Calculated properties

Sr2PtRuO6 (C2/m) by HSE06 => calculated bandgap 0.66 eV
CrLi2S3 (C2/c) by r2SCAN => Bader partial charge averaged over Li sites 0.90 e, Bader partial charge averaged over Cr sites 1.44 e, Bader partial charge averaged over S sites -1.08 e
NaO6PdTe (P-31c) by r2SCAN => Pd local moment 0.22 μB, O local moment 0.12 μB
NPtSr4 (C2/c) by r2SCAN => elastic modulus c44 13.3 GPa, elastic modulus c55 28.3 GPa, elastic modulus c66 13.6 GPa, elastic modulus c15 3.6 GPa, elastic modulus c25 4.1 GPa, elastic modulus c35 -3.4 GPa
AlBi2BrCl4Te2 (C2/c) by r²SCAN+rVV10 => dE_g/dP 18.9 meV/GPa, calculated hydrostatic deformation potential of the gap (dE_g/dlnV) -0.41 eV, calculated volume deformation potential of the minimum direct band gap -0.33 eV, incompressibility K 21.7 GPa
C10H7N3 (P-1) by r²SCAN+rVV10 => formation enthalpy 0.07 eV/atom
GeNbPd (Pnma) by r2SCAN => real part of the dielectric constant at a wavelength of 633 nm 8.2, Im(ε) at 633 nm 25
AlHgInSe2Te2 (P1) by r²SCAN+rVV10 => average electron effective mass 0.16 m_0
AgNp3S8Tl2 (Cm) by r²SCAN+rVV10 => ΔE to next VB (same spin) 0.03 eV
B2PdPt6Sr3 (R-3m) by r2SCAN => formation enthalpy -0.83 eV/atom
Li2SnZn (Fm-3m) by r2SCAN => Bader partial charge averaged over Li sites 0.85 e, Bader partial charge averaged over Zn sites -0.46 e, Bader partial charge averaged over Sn sites -1.24 e
Bi2Pd9Zr (P4/mmm) by r2SCAN => real part of the dielectric constant at a wavelength of 633 nm -0.06, Im(ε) at 633 nm 33
BaIn2Sn2 (I4/mmm) by r2SCAN => average volume per atom 31.9 A^3/atom
ordered Na0.75Li0.25Br (Cmmm) by r²SCAN+rVV10 => formation enthalpy -1.77 eV/atom
AuCa3Sr (Cm) by r2SCAN => ρλ figure of merit along the worst transport axis 37.4 ×10⁻¹⁶ Ω m², spin polarization of the current 2 %
LaFe2PaO8 (I-4m2) by r²SCAN+U => in-plane (ab) electron effective mass 1.8 m_0
CsRbSe3V (C2/m) by r²SCAN+rVV10 shifted to the HSE06 gap => calculated excess of the optical onset over the energy gap 0.16 eV, lowest photon energy with direct absorption coefficient α_dir ≥ 10 μm⁻¹ 3.29 eV, direct absorption coefficient at 589 nm 0.00 per μm, maximum theoretical PV efficiency for a 0.5-micrometer-thick absorber (direct absorption only) 10.6 %
K4CdPu3O12 (Im-3m) by r2SCAN => average electron effective mass 3.70 m_0
K2BaSbF (P4/mmm) by r²SCAN with spin–orbit coupling => spin splitting ΔE_VB 0.00 meV, linear-in-k valence-band spin-splitting parameter 0.00 eV Å, conduction band spin-splitting energy 0.00 meV, k-linear conduction-band spin-splitting coefficient 0.00 eV Å
rhombohedral K2Sn2O3 (R-3m) by r2SCAN => in-plane (ab) electron effective mass 0.43 m_0, conduction-band effective mass along c 0.63 m_0
CuGe2O7Ra2 (P-42_1m) by r²SCAN+U => net spin moment 0.00 μ_B/atom
Cu2NiZn3 (P-3m1) by r2SCAN => d_NN(Cu–Zn) 2.48 Å, d_NN(Ni–Zn) 2.50 Å
ZrGe2 (Fddd) by r2SCAN => ρλ figure of merit along the worst transport axis 15.8 ×10⁻¹⁶ Ω m²
AsSb2SeY4 (P2/m) by r²SCAN+rVV10 => reflectance at 450 nm 34 %, reflectance at 550 nm 34 %, reflectance at 633 nm 34 %, reflectance at 650 nm 33 %